V3Ge (Pm-3n), lattice parameters set to V3Sn values / DFT-PBEsol / lowest optical phonon at the zone centre (negative if imaginary) 107.6 cm⁻¹
MnPd11 (Immm), spins ferromagnetic / mBEEF / calculated band gap 0.00 eV
CrAu5 (C2/m), -1% uniaxial strain along [001] / PBEsol+DMFT / largest lasting moment of a d shell in the paramagnet 4.414 μB / largest instantaneous moment of a d shell 4.485 μB
ordered Cd0.5Zn0.5S (P4/mmm) / DFT (LDA) / volume 17.3 Å³/atom
C2H4P4 (Cc) / DD-r2SCANH / calculated smallest direct gap 4.169 eV
TiAl5TaRe2 (Cm) / DFT-r2SCAN / mean distance from the Re site to its 8 nearest neighbours 2.673 Å
Pt7NiGe4 (C2/m) / optPBE-vdW / volume 15.8 Å³/atom
HfTi2C4 (Immm), lattice parameters set to HfTi2B4 values / DFT-r2SCAN / density of states within about 0.2 eV of the Fermi level 0.396 states/eV per atom
Pt5AgSe (P4/mmm) / DFT-r2SCAN / calculated band gap 0.00 eV
LaTaO4 (Pbca), +2.4% biaxial strain in the (001) plane, other dimensions held / rev-vdW-DF2 / calculated band gap 3.02 eV
Pd4Cu3Sn2 (C2/m), (100) biaxial strain, ε = +2% / optB88-vdW / density of states within about 0.2 eV of the Fermi level 0.295 states/eV per atom
Ti4InO3 (P63/mmc) / DFT-r2SCAN / volume 12.0 Å³/atom
kyanite (Al2SiO5), uniaxial strain ε = +3% along [010] / DFT-PBEsol / hole mass (harmonic mean over directions) 2.878 m_e / energy relative to the unstrained cell 7.409 meV/atom / uniaxial stress, positive in tension 8.758 GPa
ScCuO3 (R-3c) / OFR2 / density of states within about 0.2 eV of the Fermi level 0.253 states/eV per atom
AlB4NP4 (R3m) / RPA@r2SCAN / energy of formation -0.18 eV/atom
Gd3O2F4 (I4/mmm) / SevenNet-0 (machine-learned potential) (remark: without LO-TO splitting) / top optical phonon 421 cm-1